Computed values

Formula; Symmetry; Case; Theory; Remark; Work function [eV]
tetragonal CuSnO2; P4mm, tetragonal; atomically thin sheet, 3-layer; PBE+D3(BJ); doubtful; 5.14